Within DFT-r2SCAN, HfTiO4 (P4/nmm) is found to have a density of 8.066 g/cm³, a mean distance to the nearest neighbour of 2.126 Å, a lattice constant a of 3.484 Å, a lattice constant c of 9.850 Å and a mean distance from the Ti site to its 8 nearest neighbours of 2.113 Å. Experiment gives HfTiO4 (Pbcn) a density of 7.21 g/cm³.
Within DFT-PBEsol, PuRhIn intermetallic (P-62m) (remark: not the ground state) is found to have a density of 12.41 g/cm³, a mean distance to the nearest neighbour of 2.818 Å, a lattice constant a of 7.345 Å, a lattice constant c of 3.968 Å and a mean distance from the In site to its 12 nearest neighbours of 3.082 Å.
ZrVFe3Co intermetallic (R3m) was studied in DFT-PBEsol (remark: doubtful), where its density equals 8.224 g/cm³, its mean distance to the nearest neighbour equals 2.466 Å, its lattice constant a equals 4.668 Å, its lattice constant c equals 11.83 Å and its mean distance from the V site to its 16 nearest neighbours equals 2.800 Å.
Within DFT-r2SCAN, Sn5SiN8 (R-3m) is found to have a density of 7.036 g/cm³, a mean distance to the nearest neighbour of 2.032 Å, a lattice constant a of 6.265 Å, a lattice constant c of 15.28 Å and a mean distance from the Si site to its 6 nearest neighbours of 1.992 Å.
Within DFT-r2SCAN, CsTlRuBr6 (cesium thallium ruthenium bromide) (P42/mmc) is found to have a density of 5.262 g/cm³, a mean distance to the nearest neighbour of 2.763 Å, a lattice constant a of 7.460 Å and a lattice constant c of 10.41 Å.
Within DFT-r2SCAN, ilmenite-type AgSbO3 is found to have a density of 6.681 g/cm³, a mean distance to the nearest neighbour of 2.072 Å, a lattice constant a of 5.342 Å, a lattice constant c of 16.75 Å and a mean distance from the Sb site to its 3 nearest neighbours of 1.993 Å. In experiments on it, a = 5.323, c = 16.698 Å (ilmenite, powder).
Rb2CaF2I2 (I4/mmm) was studied in DFT-r2SCAN, where its density equals 4.048 g/cm³, its mean distance to the nearest neighbour equals 2.810 Å, its lattice constant a equals 4.743 Å and its mean distance from the F site to its 2 nearest neighbours equals 2.372 Å.
Within DFT-r2SCAN, Au3PO6 (Cmmm) is found to have a density of 9.203 g/cm³, a mean distance to the nearest neighbour of 1.968 Å, a lattice constant a of 8.119 Å, a lattice constant b of 11.28 Å, a lattice constant c of 2.829 Å and a mean distance from the P site to its 8 nearest neighbours of 2.311 Å.